Task: estimate the r²SCAN result for a substitutional fluorine impurity at the hydrogen site in actinium dihydride (space group #225) (substitution level 1/32).
Answer: substitution energy E_sub -4.9 eV